DFT results

Compound	Space group	Case	Method	Remark	Result
Mg4Ag3Sn	R-3m	(11-20) surface, 7.1 Å film	DFT-LDA	-	DOS within ~0.2 eV of E$_F$ 0.286 states/eV per atom
trigonal dititanium carbide (Ti$_2$C)	P$\bar{3}$m1, No. 164	-	r²SCAN	-	DOS within ~0.2 eV of E$_F$ 0.709 states/eV per atom; ⟨v$_F$⟩ 2.688 10⁵ m/s
Ti$_6$SnSb$_2$	-	film with its surfaces parallel to the (10$\bar{1}$0) planes, ca. 12 Å thick, in the ordered crystal's own setting, outermost Ti sites occupied by Zr	r²SCAN	doubtful: the cells may be in different spin or electronic states, so their differences needn't come from the stated change	DOS within ~0.2 eV of E$_F$ 0.673 states/eV per atom
monoclinic Au$_2$Pd$_3$Sn$_2$	C2/m, No. 12	(100)-oriented surface, 9.0 Å thick layer	SOGGA	-	DOS within ~0.2 eV of E$_F$ 0.414 states/eV per atom
orthorhombic WMoGe$_4$	Cmmm, No. 65	-	vdW-DF3-opt2	-	DOS within ~0.2 eV of E$_F$ 0.265 states/eV per atom
tetragonal CaY$_2$Zn$_2$	P4/mbm, No. 127	(100)-oriented surface, 12.3 Å thick layer	HSE	-	DOS within ~0.2 eV of E$_F$ 0.827 states/eV per atom
cubic CuAlGe	F$\bar{4}$3m, No. 216	(110)-oriented surface, 6.1 Å thick layer	r²SCAN	-	DOS within ~0.2 eV of E$_F$ 0.441 states/eV per atom
hexagonal TaAu$_5$	P$\bar{6}$2m, No. 189	(10$\bar{1}$0)-oriented surface, 8.5 Å thick layer	r2SCAN+SOC	-	DOS within ~0.2 eV of E$_F$ 0.641 states/eV per atom